{"formula": "AlB2-type MgB2", "sg": "P6/mmm", "case": "at 300 K", "xc": "r2SCAN", "remark": "metallic, and in good metals electrons carry most of the heat; the lattice part leaves out scattering by electrons, so may be too high", "electronic thermal conductivity by Wiedemann Franz at 300 K [W/(m K)]": 110, "lattice thermal conductivity [W/(m K)]": 50, "isotopically pure lattice thermal conductivity [W/(m K)]": 61, "lattice thermal conductivity in 100 nm grains [W/(m K)]": 31, "lattice thermal diffusivity [mm²/s]": 18, "isochoric heat capacity [MJ/(m³ K)]": 2.80, "heat capacity weighted anharmonic linewidth percent of frequency": 0.55}
{"formula": "NdSbO4", "sg": "P21/c", "xc": "HSE06", "electronic permittivity": 3.93, "refractive index": 1.98, "birefringence": 0.056, "reflectance below the gap": 0.109, "electronic polarisability [Å³ per formula unit]": 9.44}
{"formula": "SnF4", "sg": "I4/mmm", "xc": "r²SCAN+rVV10", "mean on site force constant (Sn) [N/m]": 537, "mean on site force constant (F) [N/m]": 152}
{"formula": "B2Mo5P", "sg": "#140", "xc": "r2SCAN", "highest mode slope [cm-1/GPa]": 3.1, "highest mode Gruneisen parameter": 1.48, "least Gruneisen parameter of modes from 50 cm-1": 0.9, "bulk modulus [GPa]": 289}